Simulation summary

Zn₃In₂S₆ (space group P3m1, no. 156); SCAN; formation energy per atom: -0.78 eV per atom